Computed values

## Li<sub>2</sub>AuNpO<sub>6</sub> (C2/m)
DFT-r2SCAN results
hole effective mass along the b axis: 1.3 m0
effective mass of holes at 14° to the c-axis: 1.6 m0
hole mass 14° off the bc-plane normal: 3.1 m0

## RbZnInO<sub>3</sub> (P2<sub>1</sub>/m)
DFT-r2SCAN results
hole effective mass along the b axis: 0.66 m0
hole effective mass at 9° from the a axis: 34 m0

## RbBaAlF6 (P-31c)
DFT-r2SCAN results
effective mass of holes in the a–b plane: 7.3 m0
hole mass parallel to the c-axis: 2.7 m0

## CaZn<sub>2</sub>IrO<sub>6</sub> (C2/c)
DFT-r2SCAN results
hole effective mass at 21° from [101]: 1.2 m0
hole effective mass at 9° from [10−1]: 2.8 m0
hole effective mass along the b axis: 6.3 m0

## CsTiGeI6 (C2)
r²SCAN+U+rVV10 results
hole effective mass at 4° from the a axis: 0.96 m0
hole effective mass at 4° from the normal to the ab plane: 3.8 m0
hole effective mass along the b axis: 5.1 m0

## RbNp<sub>2</sub>F<sub>7</sub> (Cmmm)
DFT-r2SCAN results
hole mass parallel to the c-axis: 22 m0

## Ag2MgInF7 (Imma)
DFT-r2SCAN results
hole effective mass along the b axis: 26 m0
hole eff. mass (a direction): 46 m0

## Zn<sub>4</sub>MnO<sub>5</sub> (Cm)
r²SCAN+U results
hole eff. mass (a direction): 2.0 m0
hole effective mass along the b axis: 16 m0
effective mass of holes along c*: 26 m0

## GdGePO (R-3m)
r²SCAN+rVV10 results
effective mass of holes in the a–b plane: 1.2 m0
hole mass parallel to the c-axis: 0.55 m0

## Li3Mg2TaO6 (C2/m)
DFT-r2SCAN results
hole effective mass at 9° from the normal to the ab plane: 1.1 m0
hole effective mass at 9° from the a axis: 3.0 m0
hole effective mass along the b axis: 4.0 m0

## Rb2NaSrCl5 (Cmc21)
r²SCAN+rVV10 results
hole mass parallel to the c-axis: 12 m0
hole eff. mass (a direction): 13 m0

## ordered Hg<sub>0.25</sub>Zn<sub>0.75</sub>O (Pmn2<sub>1</sub>)
DFT-r2SCAN results
hole eff. mass (a direction): 1.1 m0
hole effective mass along the b axis: 1.7 m0
hole mass parallel to the c-axis: 2.6 m0

## AcInO<sub>2</sub>Se (P2<sub>1</sub>/m)
DFT-r2SCAN results
hole effective mass along the b axis: 0.58 m0
hole mass 22° off the bc-plane normal: 3.9 m0
hole effective mass at 17° from [10−1]: 14 m0

## LiNpICl<sub>4</sub> (C2/m)
r²SCAN+rVV10 results
hole effective mass along the b axis: 3.8 m0
hole eff. mass (a direction): 3.9 m0

## BaSnS<sub>2</sub> (Pm)
r²SCAN+rVV10 results
hole effective mass along the b axis: 0.27 m0
hole effective mass at 6° from the a axis: 0.29 m0
hole effective mass at 6° from the normal to the ab plane: 1.8 m0

## C8H23Cl2N3V (Cc)
r²SCAN+rVV10 results
effective mass of holes at 2° to the c-axis: 32 m0

## Ag<sub>2</sub>MnCr<sub>2</sub>S<sub>6</sub> (C2/m)
DFT-r2SCAN results
hole effective mass along the b axis: 1.1 m0
hole eff. mass (a direction): 3.5 m0
effective mass of holes along c*: 32 m0

## Cr<sub>2</sub>TiO<sub>8</sub> (C2/c)
r²SCAN+rVV10 results
hole effective mass along the b axis: 11 m0
effective mass of holes at 6° to the c-axis: 12 m0
hole mass 6° off the bc-plane normal: 22 m0

## KMnF3 (Imma)
r²SCAN+U results
hole effective mass along the b axis: 9.7 m0
hole eff. mass (a direction): 12 m0
hole mass parallel to the c-axis: 13 m0

## BaCo<sub>2</sub>(PO<sub>4</sub>)<sub>2</sub>·H<sub>2</sub>O (C2)
r²SCAN+U results
hole effective mass along the b axis: 16 m0
hole mass 3° off the bc-plane normal: 26 m0

## Cs4AuCl3 (Cmmm)
r²SCAN+rVV10 results
hole mass parallel to the c-axis: 2.0 m0
hole effective mass along the b axis: 7.6 m0
hole eff. mass (a direction): 17 m0

## BaB2C2 (I4/mcm)
DFT-r2SCAN results
effective mass of holes in the a–b plane: 0.71 m0
hole mass parallel to the c-axis: 0.69 m0

## Mg<sub>2</sub>SBr<sub>2</sub> (P-3m1)
r²SCAN+rVV10 results
effective mass of holes in the a–b plane: 1.5 m0
hole mass parallel to the c-axis: 5.7 m0

## C<sub>12</sub>H<sub>19</sub>NO<sub>6</sub> (P2<sub>1</sub>)
r²SCAN+rVV10 results
hole effective mass along the b axis: 1.5 m0
hole mass parallel to the c-axis: 12 m0